First-principles data

[r2SCAN] beta′-MoO3 (P21/c), at 1.5 GPa: calculated band gap = 2.1 eV [experiment: MoO3 (α) at ambient pressure: band gap = 3.0 eV (approximate, reported values vary from 2.7 to 3.2 eV)]
[HSE06] InGa3Al2As2Sb4 (P1): calculated band gap = 1.0 eV
[HSE06] Na2TlAsO4 (I-42m): calculated band gap = 4.5 eV
[HSE06] Mg4FeSTe4 (I-4) (remark: doubtful): calculated band gap = 2.7 eV
[HSE06] Fe2AlS2 (I4/mmm), on the lattice of Fe2TlS2: calculated band gap = 0.0 eV
[PBEsol] ordered Ta3W0.5Mo0.5 (I4/mmm), +1% biaxial strain in the (110) plane, other dimensions held: calculated band gap = 0.0 eV
[v2-sregTM] Ca2Sc3O6 (C2/m): calculated band gap = 0.0 eV
[PBEsol] ordered In0.125Ga0.375Al0.5As (R3m), on the lattice of InGa3Al4P8: calculated band gap = 0.7 eV
[r2SCAN] YLuBi2 (P4/mmm): calculated band gap = 0.0 eV
[HSE06] Li7Cu (C2/m): calculated band gap = 0.0 eV
[TM] NiAuAg3In (P-6m2): calculated band gap = 0.0 eV
[HSE06] ZrO2 (Pca21), +1.5% biaxial strain in the (010) plane: calculated band gap = 5.5 eV [experiment: unstrained ZrO2 (phase not stated): band gap = 5.8 eV (indirect)]